| Crystal | Symmetry | Case | Theory | Atomic magnetic moment of tungsten [μB] |
|---|---|---|---|---|
| Ag | #225 | substitutional W (WAg) | optB86b-vdW on r2SCAN geometries | 1.21 |